| compound | space group | theory | remark | bulk modulus B_0 [GPa] |
|---|---|---|---|---|
| Sc₅In₃N₈ (scandium indium nitride) | Pmmm | PET-OMAD-S (machine-learned potential) | - | 189 |
| Cu₃Zn₂Al intermetallic | Cmmm | DFT-PBEsol | - | 137 |
| Zr₂VRe intermetallic | R-3m | DFT-PBEsol | - | 155 |
| VIr₂Rh intermetallic | P4/mmm | hybrid DFT (HSE06) | - | 345 |
| Sc6BiSb2S3 | C2/m | DFT-PBEsol | - | 86 |
| InAl₂N₃ (indium aluminum nitride) | Cmc2₁ | PET-OMAD-S (machine-learned potential) | - | 173 |
| Ag₂AuCu₅ intermetallic | Cmmm | EAM (force field) | doubtful: it relaxed to a cell whose proportions differ from the given one's by over 8% | 132 |
| CuAgGe₄P₆ | Cm | MACE-MPA-0 (machine-learned potential) | - | 70 |
| CaPt₃Al₂ intermetallic | P6/mmm | DFT-PBEsol | - | 149 |
| PtAl₄Si (platinum aluminum silicide) | R-3m | DFT-PBEsol | - | 106 |
| LiBeP (lithium beryllium phosphide) | R-3m | DFT-PBEsol | - | 68 |
| LaCu₂InO₄ (lanthanum copper indium oxide) | P-3m1 | SevenNet-0 (machine-learned potential) | - | 100 |